TASK predicts that hexagonal Li₃As (lithium arsenide) (No. 194) has a hole effective mass mh* harmonically averaged over directions of 0.622 m0. GLLB-SC predicts that antifluorite sodium selenide has a hole effective mass mh* harmonically averaged over directions of 1.085 m0.